DFT results

At the transition-state theory on rev-vdW-DF2//r2SCAN+rVV10 level, the reaction Mo(CO)6 → Mo(CO)5* + CO at a full inhibitor layer of trimethoxy(phenyl)silane (bound by SiPh(OMe)3 + H* → SiC8H11O2* + CH4O; 2.1 per nm²), less one molecule per cell, on amorphous SiO₂ surface bearing 4.1 OH groups per nm² (10 Pa gas pressure, 1.45 nm² cell) (remark: not checked against measurements; one patch of a glass that a learned potential made; the reference layer relaxed to a lower form; the slab has a lower form; with estimated vibrations) shows a common logarithm of the net per-site reaction rate in s⁻¹ at 150 °C, competition from other reactions ignored of -8.9, a common logarithm of the net per-site reaction rate in s⁻¹ at 250 °C, competition from other reactions ignored of -7.3 and a common logarithm of the net per-site reaction rate in s⁻¹ at 350 °C, competition from other reactions ignored of -6.1.